Computed values

* AlSb (F-43m), interstitial Mn: HSE closest manganese–aluminum distance, charge state +1 2.61 Å